r2SCAN+rVV10 predicts that a freestanding HfO2 membrane with (001) faces and 6 cation layers, derived from the polar oIII polymorph (Pca2_1) (polar axis along c, 2 H2O adsorbed on each surface and 1 H⁺ transferred from the positive to the negative surface per 26 Å² cell) (remark: not checked against measurements) has a mean cation Bader charge in cation layer 1 (counted from the polarization's positive face) of 2.66 e, a mean cation Bader charge in cation layer 2 (counted from the polarization's positive face) of 2.66 e, a mean cation Bader charge in cation layer 3 (counted from the polarization's positive face) of 2.66 e, a mean cation Bader charge in cation layer 4 (counted from the polarization's positive face) of 2.66 e, a mean cation Bader charge in cation layer 5 (counted from the polarization's positive face) of 2.66 e and a mean cation Bader charge in cation layer 6 (counted from the polarization's positive face) of 2.67 e. r2SCAN+rVV10 gives a free-standing (100) film of 6 cation layers cut from monoclinic (P21/c) ZrO2 (with 1 HCl taken up on each face per 28 Å² cell) (remark: not checked against measurements) a mean cation Bader charge in cation layer 1 (counted from the surface, mean of both faces) of 2.62 e, a mean cation Bader charge in cation layer 2 (counted from the surface, mean of both faces) of 2.67 e and a mean cation Bader charge in cation layer 3 (counted from the surface, mean of both faces) of 2.67 e. r2SCAN+rVV10 predicts that a substrate-free Hf0.5Zr0.5O2 film 5 cation layers thick, cut parallel to the (-111) plane of the monoclinic P21/c crystal (Hf and Zr planes interleaved one by one, -1.5% applied biaxial strain, both faces bare) (remark: not checked against measurements) has a mean cation Bader charge in cation layer 1 (counted from the face with the higher vacuum level) of 2.63 e, a mean cation Bader charge in cation layer 2 (counted from the face with the higher vacuum level) of 2.66 e, a mean cation Bader charge in cation layer 3 (counted from the face with the higher vacuum level) of 2.66 e, a mean cation Bader charge in cation layer 4 (counted from the face with the higher vacuum level) of 2.66 e and a mean cation Bader charge in cation layer 5 (counted from the face with the higher vacuum level) of 2.62 e.